DFT results

r2SCAN meta-GGA run on Ni5Al3 [No. 65], Al-on-Ni antisite, 4-fold Wyckoff position with ..2/m symmetry, setting with a < b finished: Ω_rel (supercell size: 128 sites) = 5.9 Å^3
transition-state theory on HSE06-D3(BJ)//r2SCAN+rVV10 run on a-TiO2 with a surface OH coverage of 4.1 per nm², MoCl5 adsorbed on a full inhibitor layer of butylphosphonic acid (bound by BuPO3H2 + OH* → PC4H10O3* + H2O; 3.4 per nm²), A = 1.46 nm² per cell (remark: not checked against measurements; one patch of a glass that a learned potential made; with estimated vibrations) finished: E_a(molecular desorption, 400 °C) in the Arrhenius rate law = 0.76 eV, lg(k_des/s⁻¹), molecular desorption, T = 250 °C = 9.2, lg(k_des/s⁻¹), molecular desorption, T = 400 °C = 10.9, lg(k_des/s⁻¹), molecular desorption, T = 550 °C = 11.9
transition-state theory on r2SCAN+rVV10 run on PSG with a cation fraction P/(P + Si) of 1/9 (model Si32P4O74), one N2 molecule, at one supercell's bottleneck, ringed by 6 Si, 1 P and 7 O atoms and centred 1.99 Å from the nearest atom of the empty host, with a closest N–O contact of 2.55 Å (remark: not checked against measurements; the glass is a bond-switching model; uncertain by an order of magnitude or more; a real film may be far more permeable) finished: log10 permeability coefficient (mol m⁻¹ s⁻¹ Pa⁻¹) for that cell at 25 °C, dilute gas = -35.4, log10 permeability coefficient (mol m⁻¹ s⁻¹ Pa⁻¹) for that cell at 200 °C, dilute gas = -27.8, log10 permeability coefficient (mol m⁻¹ s⁻¹ Pa⁻¹) for that cell at 400 °C, dilute gas = -23.9, log10 permeability coefficient (mol m⁻¹ s⁻¹ Pa⁻¹) for that cell at 900 °C, dilute gas = -19.8
r2SCAN-D4//ωB97X-D3(BJ) run on gaseous MnOF2, name: difluorooxomanganese (remark: not checked against measurements; the double hybrid and the other functionals disagree) finished: EA_vert = 1.66 eV
r2SCAN meta-GGA run on amorphous In-Zn-O with In:Zn = 1:5, In atom (bonded to 5 O; 3.42 Å from the defect) at an O vacancy holding one H (charge -1; as H on metal; the missing O was bonded to 4 Zn; nearest metals Zn at 1.8 Å, Zn at 1.9 Å, Zn at 2.1 Å, Zn at 2.7 Å and Zn at 3.1 Å) (remark: such values missed their lab check, which had only other elements; a learned potential made the glass; it may ionize in a larger cell; metals trap two of the electrons, and in HSE06 such forms are almost never as stable as charge +1) finished: nuclear quadrupole interaction constant C_Q(¹¹⁵In) = 178 MHz, η (EFG) = 0.81
r2SCAN+rVV10 run on (100) surface of Si0.5Ge0.5 in the 2×1 reconstruction with one Cl at each end of every dimer, etch step Cl2(g) → Cl (on the site's neighbour Ge and the site's own Ge) + Cl (on the site's own Ge), with the surface's Ge-Ge parted (the first reaction of Cl2 near the Ge-Si back bond of (*Ge)(*Si)GeCl2; once the site has reacted with 1 Cl2), at a site with one Ge that starts bonded to Cl at 2.18, Cl at 2.27, Si at 2.44 and Ge at 2.52 Å, 1.22 nm² cell (remark: includes the strain of a crowded layer; its k-points omit Γ, so the gap may be too wide; one random arrangement of the alloy) finished: position of the slab's highest filled level prior to reaction, with the vacuum level set to zero = -6.28 eV, vacuum-referenced lowest unoccupied eigenvalue of the slab prior to the step = -4.85 eV
r2SCAN-D4//ωB97X-D3(BJ) run on the gas-phase ion-pair formation e⁻ + SeHMe → SeH⁻ + CH3⁺ + e⁻ (remark: not checked against measurements) finished: thermochemical threshold at 0 K = 10.52 eV
ωB97M-V/SMD//B3LYP-D4 with no outer waters run on aqueous equilibrium [Ge(OH)5]⁻ + H3PO4 ⇌ [Ge(HPO4)(OH)3]⁻ + 2 H2O, ligand, in any protonation state: phosphate (remark: not checked against measurements, and ωB97M-V/SMD's mean absolute error on binding constants is 8.1 log units) finished: log K at 25 °C = 10.8, standard Gibbs energy of reaction (Δ_rG°) at 25 °C = -61.8 kJ/mol
HSE06 on r2SCAN geometries run on amorphous Ga-Zn-O with Ga:Zn = 5:1, Ga atom (bonded to 5 O; 3.40 Å from the defect) at interstitial H (charge -1; as H on metal; nearest metals Ga at 1.7 Å, Ga at 2.0 Å, Ga at 2.2 Å, Ga at 2.7 Å and Ga at 2.9 Å) (remark: such values missed their lab check; a learned potential made the glass; usually not the lowest form at this charge) finished: ⁷¹Ga quadrupole coupling C_Q (eQV_zz/h) = 15.6 MHz
a collision-limit estimate on ωB97M(2)//PBE0-D3(BJ) run on gas-phase reaction WCl3(NH2)3 → WCl2(NH2)3 + Cl (remark: not checked against measurements) finished: upper bound on log10(k∞/s⁻¹) at 200 °C = -8.6, upper bound on log10(k∞/s⁻¹) at 300 °C = -4.1, upper bound on log10(k∞/s⁻¹) at 400 °C = -0.9
r2SCAN meta-GGA run on NiSi [Pnma], free-standing 1.5 nm diameter [100] nanowire, 76 atoms per repeat, as Ni38Si38 (remark: this method missed its lab check on elements' work functions) finished: electron work function = 4.73 eV
r2SCAN+rVV10 run on wurtzite AlN with Ca on 4.17% of the cation sites and Sn on 4.17% of the cation sites, stress-free, one quasi-random Al44Ca2Sn2N48 cell finished: ρ = 3.492 g/cm^3, effective polar phonon frequency normal to the c axis = 649 cm-1, effective polar phonon frequency (∥ c) = 587 cm-1
r2SCAN+rVV10 run on TiCl4 adsorbed on graphite(0001), non-dissociative adsorption, θ = 0.77 nm⁻² finished: deformation energy of the surface = 0.00 eV, E(adsorbate in adsorbed geometry) − E(relaxed free adsorbate) = 0.00 eV, interaction term of the adsorption energy, with adsorbate and surface in their deformed geometries = -0.46 eV, nonlocal dispersion contribution to the adsorption energy = -0.34 eV, ΔZPE_ads = 0.01 eV, highest normal-mode wavenumber of the adsorbate in the harmonic approximation = 498 cm-1
RPBE//rev-vdW-DF2 run on the reaction Al(MeCp)Cl* → AlCl* + (MeCp)* on Al/Sc-terminated Al3Sc(111) (remark: the saddle is mainly another motion than the bond's breaking) finished: activation energy (E_a) relative to the adsorbed reactant state = 0.30 eV
rev-vdW-DF2 run on elementary step SiF2N(CH3)2* → N(CH3)2* + SiF2* on Ni-terminated δ-phase Ni2Si(100) (b < a < c setting) (remark: not checked against measurements) finished: Δ_rE for separately adsorbed species = 0.60 eV
ωB97M-V//ωB97X-D3(BJ) run on removal of one neutral hydrogen atom from WHF⁺ in vacuum to leave WF⁺ (remark: not checked against measurements) finished: 0 K dissociation energy = 2.83 eV
r2SCAN meta-GGA run on low-density amorphous InGaZnO4 (5.24 g/cm³), O atom (bonded to 3 In and 1 Zn; 3.64 Å from the defect) at an O vacancy holding one H (charge -1; as H on metal; the missing O was bonded to 2 Ga and 1 Zn; nearest metals Zn at 1.5 Å, Ga at 1.7 Å, Ga at 2.1 Å, In at 3.3 Å and In at 3.8 Å) (remark: such values missed their lab check; a learned potential made the glass; metals trap two of the electrons, and in HSE06 such forms are almost never as stable as charge +1) finished: ¹⁷O C_Q = 3.57 MHz, η (EFG) = 0.73
rev-vdW-DF2 run on Cu(111) with adsorbed MoCl5 and no other surface species or termination layer, non-dissociative adsorption, θ = 1.14 nm⁻² finished: shortest adsorbate–surface Mo–Cu distance = 2.60 Å
HSE06 hybrid DFT run on amorphous In-Hf-O (In:Hf = 5:1) (remark: a learned potential made the glass; not checked against measurements; this method's gaps are too narrow, to judge by measurements on In-Ga-Zn oxides; larger cells give narrower gaps) finished: computed E_g (incl. band tails) = 2.52 eV
r2SCAN+rVV10//rev-vdW-DF2 run on surface reaction SiI3N(C(CH3)(NCH3))(CH3)(ads) → SiI2N(C(CH3)(NCH3))(CH3)(ads) + I(ads) on CoSi(100) (Co/Si termination) (remark: the same calculation in rev-vdW-DF2 missed its lab check; the saddle is mainly another motion than the bond's breaking; the slab's lower magnetic state isn't used) finished: transition-state energy relative to the gas-phase reactant = -2.08 eV
r2SCAN+rVV10 run on cluster of 6 Rh atoms on the bare TiN(100) surface, most stable cluster geometry obtained, surface reaction not included (remark: this method missed its lab check; a larger cell may hold a lower, longer shape) finished: per-atom dissociation energy of the supported cluster into isolated adatoms = 0.79 eV, reaction energy for cluster(N) → cluster(N−1) + isolated adatom, all adsorbed = 0.85 eV, energy per atom relative to the bulk metal = 1.23 eV, cohesive energy per atom of the adsorbed cluster, including its bonding to the surface, vs. free atoms (positive = bound) = 4.55 eV, reaction energy for dissociation into adsorbed fragments of 4 and 2 atoms = 1.75 eV, reaction energy for dissociation into adsorbed fragments of 3 and 3 atoms = 1.81 eV
optB88-vdW//rev-vdW-DF2 run on Ir(111) surface step NH3(a) → NH2(a) + H(a) (1.9 MeCp/nm² preadsorbed), in-plane cell area 1.61 nm² (remark: the same calculation in rev-vdW-DF2 missed its lab check on clean surfaces' barriers; the clean surface's cell may differ in width) finished: transition-state energy relative to that on the clean surface, both referenced to the gas phase = 0.16 eV
HSE06 ΔSCF on r2SCAN+rVV10 geometries run on hydroxylated wurtzite ZnO(0001), with 5.6 bridging OH per nm², Zn atom (in C2H5O3Zn; bonded to O, and to 2 O of the surface) of the adsorbed product of the step O-ZnEt* + O3 → O-Zn(OOOEt)* (earlier: ZnEt2 binds at O-H and loses Et as C2H6), coverage 0.92 per nm² (remark: its lab check passed, but had no case like this; the slab has an unscreened polarization field; the slab's own field lowers the top's lines by roughly 0.2 eV against the substrate's; its calibration, in a metal, may not carry over; the product may have lower forms) finished: E_B(Zn 2p3/2) (adsorbate-free surface E_vac = 0, calibrated to one experimental line) = 1025.10 eV
ωB97M-V//ωB97X-D3(BJ) run on gas-phase dissociation BF3(NCMe) → BF3 + MeCN, NCMe: acetonitrile (remark: not checked against measurements) finished: energy required to break the bond at T = 0 K = 0.31 eV
ωB97M-V//ωB97X-D3(BJ) run on VCl⁺ formation from gas-phase VCl2 (e⁻ + VCl2 → VCl⁺ + Cl + 2e⁻) (remark: not checked against measurements) finished: thermochemical threshold at 0 K = 12.13 eV
ωB97X-D3(BJ) run on gaseous Nb(OEt)⁺, quartet, cation of: ethoxoniobium finished: Nb–O distance = 1.764 Å
RPBE + dilute-defect thermodynamics run on TaSi2 [P6222], 0.2 at.% excess Si (remark: the same calculation in r2SCAN missed its lab check on diffusion in compounds) finished: effective activation energy for Si-vacancy-mediated diffusion in the basal plane at 300 °C (formation + migration) = 3.13 eV, Q_eff ⊥ c (300 °C, Ta antisite-vacancy pair, formation + migration) = 9.35 eV, Q_eff (E_f + E_m) for diffusion via Si interstitials, ⊥ c, 300 °C = 3.61 eV
r2SCAN + T-matrix run on 3C-SiC [No. 216], Ta atom occupying a C lattice site, charge state +3, Ta relaxed off-center, resembling an interstitial–vacancy pair (remark: not checked against measurements; the defect's scattering is probably a little low; a weak resonance can come from the cell's size) finished: ν_res for phonon scattering = 3.5 THz
PBE0-D3(BJ)//ωB97X-D3(BJ) run on electron-impact fragmentation of GaH(NH3) gas into the cation Ga(NH3)⁺ and the atomic anion H⁻ (remark: not checked against measurements) finished: thermochemical threshold at 0 K = 7.15 eV
LAK on r2SCAN geometries run on amorphous In-Zn oxide (In:Zn = 1:2), O atom (neighbours Zn at 1.92 Å (which has 4 O), Zn at 1.95 Å (4 O), In at 2.09 Å (6 O); 3.96 Å from the defect) at an O vacancy (charge 0; the missing O was bonded to 2 In and 2 Zn; nearest metals In at 1.5 Å, Zn at 1.9 Å, In at 2.6 Å, Zn at 3.0 Å and Zn at 3.0 Å) (remark: such values missed their lab check; a learned potential made the glass) finished: ¹⁷O C_Q = 5.16 MHz, η (EFG) = 0.76
BEEF-vdW on rev-vdW-DF2 geometries run on bare W(110) substrate, ordered monolayer of the carboxylic acid C7H6O2 (R-COOH → RCOO* + ½ H2, R = phenyl) (remark: not checked against measurements; a small difference, which magnifies errors; at one density or more, a carboxylate has bent over, and binds through its carbon too) finished: grafting energy per additional molecule between grafting densities of 3.54 and 4.04 nm⁻² (negative = favourable) = -3.9 eV
PBEsol on rescaled r2SCAN geometries run on PtAl2 [No. 225], N in an interstitial position, NH3 and H2 partial pressures of 1 bar each, compound formation neglected (remark: not checked against measurements; a lower, broken-up form of the interstitial isn't counted) finished: log10 of the nitrogen solubility (atoms per host atom) at 100 °C = -25.7, log10 of the nitrogen solubility (atoms per host atom) at 400 °C = -13.5, log10 of the nitrogen solubility (atoms per host atom) at 800 °C = -7.6